Computed values

According to HSE06, an O vacancy with added NH near the interface of monoclinic HfO2(001) on amorphous SiO2 (0.2 Å into the monoclinic HfO2 from interface 1) (remark: one site in one model; the defect moves or rebonds away from this site; not checked against measurements) has a binding energy (positive if bound) relative to a free NH radical, charge +2 before and after of -0.36 eV, a binding energy (positive if bound) relative to a free NH radical (Fermi level at the VBM of monoclinic HfO2) of -0.36 eV and a binding energy (positive if bound) relative to a free NH radical (Fermi level at mid-gap of monoclinic HfO2) of 3.23 eV. According to HSE06, an O vacancy with extra NH, near the a-La2O3/a-SiO2 interface (1.8 Å into the a-La2O3 from interface 1) (remark: one site in one model; the defect moves or rebonds away from this site; a lower structure may be missing; the passivant doesn't stay bonded at the defect; includes a wider rearrangement of the stack; an unsure charge correction; not checked against measurements) has a binding energy (positive if bound) relative to a free NH radical, charge +2 before and after of 2.19 eV and a binding energy of NH relative to the isolated radical (Fermi energy at the a-La2O3 valence-band maximum, positive if favourable) of 10.94 eV. At the HSE06 level, a V_O+NH defect near the interface of orthorhombic-phase Hf0.5Zr0.5O2(100) on amorphous SiO2 (located 0.3 Å inside the orthorhombic Hf0.5Zr0.5O2 layer from interface 1) (remark: one site in one model; a nearby site is lower; a lower state of another sort isn't counted; includes a wider rearrangement of the stack; its depth differs with its charge; not checked against measurements) shows a binding energy (positive if bound) relative to a free NH radical, charge +2 before and after of 1.69 eV.